Hf2Mn3Ga in P63/mmc, (10-10) surface, 4.2 Å film by DFT-r2SCAN => surface energy per unit area 1.85 J m⁻²
rhombohedral Ca$_{4}$La (11-20) in R-3m, 7.6 Å thick layer by r2SCAN+SOC (remark: doubtful: it includes the strain energy of another functional's geometry) => surface energy per unit area 0.60 J m⁻²
tetragonal Sc$_{5}$IrNi$_{4}$ (110) in P4/mmm, 8.8 Å thick layer by DFT-r2SCAN => surface energy per unit area 1.52 J m⁻²
tetragonal Nb$_{4}$Mo (101) in I4/m, 8.8 Å thick layer by optB88-vdW (remark: doubtful: it includes the strain energy of another functional's geometry) => surface energy per unit area 2.83 J m⁻²
MnNi2Ga3 in P4/mmm, (110) surface, 7.7 Å film by DFT-r2SCAN => surface energy per unit area 1.24 J m⁻²
BaRuZnP in P4/nmm, (100) surface, 5.9 Å film by r2SCAN+SOC (remark: doubtful: it includes the strain energy of another functional's geometry) => surface energy per unit area 0.93 J m⁻²
LaRu2SiAs in I4mm, (100) surface, 12.6 Å film by DFT-PBEsol => surface energy per unit area 1.95 J m⁻²
BaZn2Sb2 in P4/nmm, (100) surface, 7.6 Å film by BEEF-vdW (remark: doubtful: it includes the strain energy of another functional's geometry) => surface energy per unit area 0.39 J m⁻²
orthorhombic BaCuSn$_{2}$ (001) in Cmcm, 4.6 Å thick layer by DFT-PBEsol => surface energy per unit area 0.75 J m⁻²
tetragonal ScTi$_{2}$Co$_{3}$ (110) in P4/mmm, 8.4 Å thick layer by r2SCAN+rVV10 (remark: doubtful: it includes the strain energy of another functional's geometry) => surface energy per unit area 2.40 J m⁻²
orthorhombic Cu$_{2}$Zn$_{3}$ (100) in Fdd2, 6.5 Å thick layer by DFT-PBEsol (remark: doubtful: the cells may differ in a second way, such as a distortion that only some of them made, so their differences needn't come from the stated change) => surface energy per unit area 1.11 J m⁻²
orthorhombic Cu$_{3}$ZnAl$_{2}$ (001) in Imma, 12.5 Å thick layer by vdW-DF2 (remark: doubtful: it includes the strain energy of another functional's geometry) => surface energy per unit area 0.32 J m⁻²